Calculated properties

According to r2SCAN, an InGa2N2As(11-20) slab in P3m1 (thickness t = 5.3 Å) has an ionization potential of 5.12 eV.

At the TASK level, a rhodium-for-zirconium substitution (Rh_Zr) in c-trizirconium tetranitride in I-43d (1 out of 12) shows a computed widest gap near the Fermi level of 0.932 eV and a computed gap between filled and empty levels of 0.000 eV. In experiments on undoped Zr3N4 (cubic Th3P4 type, I-43d), the band gap is 1.6 eV (direct; spectroscopy combined with theory, soft X-ray spectroscopy).

According to HSE06, an antimony-for-copper substitution (Sb_Cu) (site 1 of 2) in Cu3AsS4 in Pmn21 (1 out of 12) has a substitution energy of 1.92 eV.

According to r2SCAN+rVV10, the (101) surface of ScCr2Ga4 in I4/mmm (11.8 Å film) has a density of states within about 0.2 eV of the Fermi level of 0.525 states/eV per atom and a spin polarisation near the Fermi level of -14.18 %.

At the vdW-DF level, CsRb2CrF6 in Fm-3m shows a computed band gap of 2.73 eV.

According to r2SCAN+SOC, an Au2GaSn2(010) slab in Cmc21 (thickness t = 6.5 Å) (remark: doubtful: the k-mesh, or the interpolation on it, may be too coarse) has a work function of 4.21 eV.

At the EAM (force field) level, Ta4Mo in I4/mmm shows a volume of 17.5 Å³ per atom.

At the PBEsol level, a slab cut parallel to the (11-20) plane of CsReCl6 (~14 Å thick, indexed on the ordered crystal's axes, outermost Cl replaced by Br) shows a largest spin moment on one atom of 1.274 μB.

At the SCAN+rVV10 level, CrFe4Ir in F-43m shows a density of states within about 0.4 eV of the Fermi level of 0.883 states/eV per atom, a spin polarisation near the Fermi level of 29.86 % and a largest spin moment on one atom of 3.160 μB.

According to LDA, a neutral ruthenium vacancy (V_Ru) (site 2 of 3) in TiRu3P2 in Pmc21 (periodic cell with 24 atoms) has a density of states within about 0.4 eV of the Fermi level of 0.625 states/eV per atom.

At the r2SCAN+D3(BJ)-ATM level, a tin-for-silicon substitution (Sn_Si) in Ca2Pt6Si3 in P31m (1 out of 9) shows a density of states within about 0.4 eV of the Fermi level of 0.364 states/eV per atom.

At the r2SCAN level, the (100) surface of Y3Ir in Pnma (7.2 Å film) shows a density of states within about 0.2 eV of the Fermi level of 1.270 states/eV per atom.